Simulation summary

At the GGA-PBEsol level, ZrO2 in the polar orthorhombic Pca2_1 phase ((011) film, biaxial strain ε = -2%, uniform switching, oxygen passing through the cation planes via the Pbcm structure) (remark: not checked against measurements) shows a ferroelectric switching barrier of 129.8 meV per formula unit and a half of the polarisation reversal 2P_s along the c-axis of 64.7 μC/cm². According to DD-r2SCAN, the C self-interstitial in cubic diamond (carbon) (spin state with total moment 1 μB for defect charge -1 and 0 μB for defect charge -2, metastable form of the defect at charge -2) (remark: one charge would lose its carrier to a band; such barriers missed their lab check, and real ones can be far lower) has an Eb,n (classical, CC diagram, q = -1 before capture) of 0.04 eV and a Marcus-theory energy barrier to electron capture, initial charge -1 of 0.04 eV. According to RPBE//rev-vdW-DF2, the reaction Ti(N(CH3)2)2Cl2(g) + 2 Al(CH3)3(g) + 3/2 H2(g) → TiAl(s) + Al(CH3)Cl2(g) + 2 CH3NCH2(g) + 5 CH4(g) (remark: this method missed its lab check, putting depositions too far uphill) has an electronic energy change of the reaction, ΔE of -0.84 eV, a Gibbs free energy change at 200 °C for gaseous reactants and products each at 1 bar of -2.56 eV, a Gibbs free energy change at 300 °C for gaseous reactants and products each at 1 bar of -2.93 eV and a Gibbs free energy change at 400 °C for gaseous reactants and products each at 1 bar of -3.29 eV. According to GGA-PBEsol, the band of the antisymmetric Hf-O stretch of OH bonded to two Hf (4 modes per cell) at the reacting site after the step O-H* + MoO2Cl2 → O-MoO2Cl* + HCl on hydroxylated (001) surface of monoclinic HfO2 with 7.6 bridging OH groups per nm² (cell area 1.1 nm²) (remark: such values missed their lab check in r2SCAN+rVV10; the product may have lower forms; less sure, as it couples to atoms that were held) has an ω_harm (intensity-weighted mean) of 508 cm-1. According to RPBE, the N-vacancy pair (N_i–v_Ni) in Ni5Al3 (space group Cmmm) (Ni(2a) vacancy, setting with a < b) (remark: not checked against measurements) has a formation energy above that of the most favorable N site, at the Ni-rich extreme where the formation energy of a native defect falls to zero of 0.90 eV, a formation energy above that of the most favorable N site, at the Al-rich extreme where the formation energy of a native defect falls to zero of 0.58 eV and a formation energy relative to the most stable N site, at the midpoint of the chemical potential range of 0.74 eV. According to HSE, the Fe-vacancy pair (Fe_Ga–v_N) in gallium mononitride (spin state with total moment 5 μB for defect charge +3 and 4 μB for defect charge +2, metastable form of the defect at charge +2) (remark: the carrier moves to other atoms on the way, and a lower barrier may exist; from an extrapolated curve; such barriers missed their lab check, and real ones can be far lower) has an Eb,n (classical, CC diagram, q = +3 before capture) of 2.16 eV. According to transition-state theory on r2SCAN+rVV10, the reaction Hf-O-H* + ZrCl4 → Hf-O-ZrCl3* + HCl (next cycle's ligand exchange; following O-H* + HfCl4 → O-HfCl3* + HCl and then O-HfCl3* + H2O → O-HfCl2(OH)* + HCl and then O-HfCl2(OH)* + H2O → O-HfCl(OH)2* + HCl and then O-HfCl(OH)2* + H2O → O-Hf(OH)3* + HCl; the grafted Hf is bonded to one O and one OH of the surface) on α-cristobalite SiO2(101) with 4.9 single silanols per nm² (1.63 nm² cell) (remark: this method missed its lab check on barriers; a lower path may exist; the products lie above the transition state) has a log₁₀ of the first-order rate constant for reaction from the adsorbed state, in s⁻¹, at 100 °C of -2.3, a log₁₀ of the first-order rate constant for reaction from the adsorbed state, in s⁻¹, at 200 °C of 0.9, a log₁₀ of the first-order rate constant for reaction from the adsorbed state, in s⁻¹, at 300 °C of 2.9 and a log₁₀ of the first-order rate constant for reaction from the adsorbed state, in s⁻¹, at 400 °C of 4.4. At the r2SCAN on HSE06 geometries level, Ge on Al's site next to Y on Al's site in α-Al2O3 (space group R-3c) (charge 0, spin 1/2, about C3 symmetry, nucleus: Y with 6 O at 2.07 to 2.27 Å, part of the defect, 2.98 Å from the atom with the most spin) (remark: this charge is never the stable one; the isotropic part lacks core polarization) shows a ⁸⁹Y isotropic hyperfine coupling constant of 2.18 MHz and a ⁸⁹Y uniaxial hyperfine constant (A∥ − a_iso)/2 of -0.09 MHz. According to r²SCAN, an O atom (bonded to 2 In and 1 Ga; 3.08 Å from the defect) at interstitial H (charge -1; as H on metal; nearest metals Ga at 1.7 Å, In at 2.2 Å, In at 2.8 Å, Ga at 2.9 Å and Ga at 3.1 Å) in amorphous indium gallium oxide with an atomic In:Ga ratio of 2:1 (remark: not checked against measurements; a learned potential made the glass; the structure isn't a minimum in HSE06; usually not the lowest form at this charge; without the cell's charged background, about 0.2 eV higher per unit of positive charge; with the core hole its sign may differ) has an O 1s XPS binding energy shift (initial-state approximation) referenced to the mean of all O sites in the defect-free film of 0.07 eV and an initial-state oxygen 1s core-electron binding energy minus that of the same atom without the defect of 0.19 eV. At the rev-vdW-DF2 level, an ordered monolayer of the phosphonic acid C6H6F9O3P (R-PO(OH)2 → RPO3H* + ½ H2, R = 1H,1H,2H,2H-perfluorohexyl) on bare (111)-oriented aluminum surface (grafting density 2.42 molecules/nm², 1 per simulation cell) shows a n(gauche) for the tail bonds of 0 per cell, an average number of bonds between adsorbate and surface, Nb of 2 per molecule and a mean bond length between adsorbate O and surface Al of 1.90 Å. At the GGA-PBEsol level, the band of the rock of CH3 bonded to Si (the 3rd highest in wavenumber of 3 such; one mode per cell) at the reacting site after the step Ge-H* + SiMe3(NMe2) → Ge-SiMe3* + HNMe2 on fully H-covered Ge(111) surface (one terminal H per first-layer Ge) (cell area 1.2 nm²) (remark: the product may have lower forms) shows a harmonic normal-mode frequency of 650 cm-1. According to RPBE, diffusion of palladium in bulk iridium (remark: the same calculation in r2SCAN missed its lab check) has an Ea (diffusion, incl. any defect formation) of 3.91 eV. According to PBEsol on r2SCAN+rVV10 geometries, a free-standing (001) film of 6 cation layers cut from β (C2/m) Ga2O3 (indexed on a 12.2 × 3.0 × 5.8 Å cell, at -2% biaxial strain, bare) (remark: not checked against measurements) has a surface energy γ (mean of both faces, relative to the equally strained crystal) of 1.41 J/m2 and an energy relative to the bulk β (C2/m) phase without strain of 288.2 meV per cation. At the rev-vdW-DF2 level, one H_N substitutional defect at 2.4 Å depth under the ε-TaN(10-11) surface with N termination (remark: metastable, as the impurity lies lower away from the site) shows a H height above the topmost atoms of the clean surface of -2.35 Å, a shift of H from its lattice site of 0.14 Å, a distance between H and the closest Ta atom of 2.08 Å, an AIM atomic charge q_H of -0.58 e and a max. host atom displacement of 0.10 Å. According to rev-vdW-DF2, CH3 on Al/Ni-terminated NiAl(110) + 1.2 iPr-dad/nm² precoverage (1.64 nm² cell, iPr-dad: 1,4-diisopropyl-1,4-diazabutadiene) has a q_ads (Bader) of -0.59 e, a ΔΦ_ads of -0.07 eV and a maximum harmonic vibrational wavenumber of the adsorbate of 2892 cm-1. According to RPBE//rev-vdW-DF2, the dissociation of SiHCl3* into SiCl3* and H* on the Si-terminated C54 TiSi2(111) surface precovered with 5.9 I atoms/nm² (surface cell area 1.36 nm²) (remark: the layer has a lower arrangement that the search missed; the barrier may be too high, as the path starts above the reactants' lowest state; the surface itself rearranges; the layer rearranges into a higher form than its reference, and a lower one may exist) has a transition-state level on the energy profile, with the gas-phase reactant as zero of 3.00 eV. According to HSE06 on r2SCAN geometries, an O atom (bonded to 1 In and 2 Ga at 1.82 to 2.10 Å) (the 3rd highest in coupling of 3 such) in amorphous In-Ga-Zn oxide (In:Ga:Zn = 1:2:1) (defect-free, quenched sample 5) (remark: such values missed their lab check; a learned potential made the glass) has a ¹⁷O quadrupole coupling constant (C_Q) of 4.09 MHz. At the rev-vdW-DF2 level, CH3CHCH(ads) → CH3CCH(ads) + H(ads) on the Rh(100) surface shows a TS C···H distance (bond cleavage) of 1.47 Å, a transition-state imaginary-mode wavenumber with immobile slab atoms, sign dropped of 627 cm-1, a q_ads(TS), net Bader charge of -0.26 e and a zero-point energy correction to the forward activation energy of -0.08 eV. According to r²SCAN, a Ga atom (with a share of the trapped electrons; neighbours O at 1.85, 1.90 and 1.90 Å; nearest metal Ga at 2.43 Å; 1.11 Å from the defect) at an O vacancy (charge 0; the missing O was bonded to 1 In and 2 Ga; nearest metals Ga at 1.1 Å, Ga at 1.7 Å, In at 2.6 Å, In at 3.0 Å and Zn at 3.3 Å) in amorphous In-Ga-Zn-O (In:Ga:Zn = 2:1:1) (remark: a learned potential made the glass) has a sphere-projected s population difference for the same atom (defective minus defect-free) of 0.14. At the PBE0-D3(BJ)//ωB97X-D3(BJ) level, the gas-phase dissociative ionization e⁻ + Zr(NMe2)3(O2CH) → Zr(NMe2)3 + O2CH⁺ (rearranged) + 2 e⁻ (remark: not checked against measurements) shows a thermochemical threshold at 0 K of 13.10 eV. At the HISS + transition-state theory with a kT/h prefactor level, an O vacancy near the interface of SiO2 on Si(110) (0.7 Å into the amorphous SiO2 from interface 1, total charge 0, reaction: Si-Si + H2 → Si-H + H-Si) (remark: one path at one site in one model; may include a change elsewhere in the stack; not checked against measurements) shows a base-10 logarithm of the zero-point-corrected forward rate in s⁻¹ at 125 °C of -6.7, a base-10 logarithm of the zero-point-corrected forward rate in s⁻¹ at 400 °C of 1.6, a log10 kr (s⁻¹, ZPE-corrected, T = 125 °C) of -20.8 and a log10 kr (s⁻¹, ZPE-corrected, T = 400 °C) of -6.8. According to r2SCAN-D4//ωB97X-D3(BJ), the oxidative addition reaction Ru(CH2CHCH2)2 + HI → RuH(CH2CHCH2)2I in the gas phase (remark: the same calculation in ωB97M-V missed its lab check on transition metals' reaction enthalpies; a species has a lower, rearranged form) has a 298 K reaction enthalpy of -182.0 kJ mol⁻¹. According to dielectric-dependent r2SCAN hybrid on r2SCAN geometries, Ag on Si's site at the 30° Shockley partial in Si (space group Fd-3m) (Burgers vector 1/6⟨112⟩, line along ⟨110⟩, glide plane (111), core structure: glide set, with its core atoms paired along the line, one defect per 15.4 Å of line) (remark: the same calculation in r2SCAN missed its lab check) has a binding energy to the dislocation (positive = attractive) for a mid-gap Fermi level, charge state -1 at the core and 0 in the bulk of 1.37 eV. At the RPBE on r2SCAN geometries level, interstitial Ir in NbB2 (space group P6/mmm) (remark: not checked against measurements; it pushes an atom of B off its site) shows an E_sol(Ir) vs. bulk Ir of 6.20 eV. At the HISS level, Mg on Hf's site next to a vacancy of O in HfZrO4 (space group Pc) (on the O site with 2 Hf + 1 Zr neighbours at a mean 2.11 Å, net spin 1 μB at charge +1 and 0 μB at charge 0) (remark: one charge is never the lowest (negative U); such values missed their lab check) shows a full width at half maximum of the emission band at 0 K for electron capture at charge +1 of 0.61 eV. According to r2SCAN ΔSCF, a Zn atom (neighbours O at 1.94, 1.95 and 1.98 Å; H at 1.64 Å; nearest metal Zn at 2.59 Å; 1.64 Å from the defect) at interstitial H (charge -1; as H on metal; nearest metals Zn at 1.6 Å, Zn at 1.7 Å, Zn at 2.4 Å, Zn at 2.4 Å and Zn at 3.0 Å) in amorphous gallium zinc oxide with an atomic Ga:Zn ratio of 1:5 (remark: not checked against measurements; a learned potential made the glass; usually not the lowest form at this charge; without the cell's charged background, about 0.2 eV higher per unit of positive charge) has a Zn 2p binding energy relative to the average for zinc in the defect-free film of 0.17 eV. At the ωB97M-V//r2SCAN+rVV10 level, the reaction Zr* + 4 F* + 4 iPrOH(g) → Zr vacancy + Zr(OiPr)4(g) + 4 HF(g) at a top Zr atom (originally bonded to 6 F) on (100) crystal plane of beta-phase ZrF4, as a surface (1.54 nm² surface cell) (remark: r2SCAN+rVV10 missed its lab check on which materials etch) shows an overall energy of reaction per atom etched of 5.20 eV. According to r²SCAN, a Ga atom (bonded to 4 O; 3.99 Å from the defect) at an O vacancy holding one H (charge +1; as H on metal; the missing O was bonded to 1 In and 2 Ga; nearest metals Ga at 2.0 Å, In at 2.1 Å, Ga at 3.0 Å, Ga at 3.1 Å and Ga at 3.6 Å) in amorphous indium gallium oxide with an atomic In:Ga ratio of 1:5 (remark: not checked against measurements; a learned potential made the glass; without the cell's charged background, about 0.2 eV higher per unit of positive charge; with the core hole its sign may differ) has a Ga 1s XPS binding energy shift (initial-state approximation) referenced to the mean of all Ga sites in the defect-free film of 0.52 eV and an initial-state gallium 1s core-electron binding energy minus that of the same atom without the defect of 0.04 eV. At the r²SCAN level, an O atom (bonded to 3 Ga; 3.75 Å from the defect) at interstitial H (charge +1; as a hydroxyl; nearest metals Zn at 2.3 Å, Ga at 2.4 Å, Ga at 2.9 Å, Zn at 3.0 Å and Ga at 3.1 Å) in amorphous Ga-Zn oxide (Ga:Zn = 2:1) (remark: not checked against measurements; a learned potential made the glass; includes a lasting rearrangement of the glass; without the cell's charged background, about 0.2 eV higher per unit of positive charge; with the core hole its sign may differ) shows an O 1s XPS binding energy shift (initial-state approximation) referenced to the mean of all O sites in the defect-free film of -0.05 eV and an initial-state oxygen 1s core-electron binding energy minus that of the same atom without the defect of 0.34 eV. According to RPBE//rev-vdW-DF2, the reaction HCl* → Cl* + H* on Si-terminated tetragonal WSi2(112) precovered with 8.0 Cl per nm² (1.24 nm² cell) (remark: the surface itself rearranges; the layer rearranges into a lower form than its reference; the layer has a lower arrangement that the search missed; counts from the reactant's rearranged layer; may include a further rebuilding of the surface; the reactant is unbound in this method, so this means little) has an energy barrier for the surface reaction from the adsorbed initial state of 0.92 eV. According to ωB97M-V//ωB97X-D3(BJ), gaseous YCp2H (name: bis(cyclopentadienyl)hydridoyttrium) has an Y(4d) character of the attached electron's orbital at the anion's equilibrium geometry of 40 %, an Y(5s) character of the attached electron's orbital at the anion's equilibrium geometry of 25 %, a C(2p) character of the attached electron's orbital at the anion's equilibrium geometry of 10 %, a weight of the relaxed anion's excess-electron orbital outside the span of the occupied free-atom shells of 24 % and a root-mean-square radius of the excess electron's orbital at the optimized anion geometry of 2.9 Å. According to HSE, a germanium vacancy near the interface of SiO2 with the (001) surface of relaxed Si0.25Ge0.75 (3.3 Å deep in Si0.25Ge0.75 from interface 2, site coordinated by 3 Ge and 1 Si) (remark: one site in one model) has a net spin moment of the cell at charge -1 of 1 μB, a shortest Ge-Ge distance across the vacancy in charge state -1 of 2.77 Å and a largest atomic Hirshfeld spin population, on Si, charge state -1 of 0.45 μB.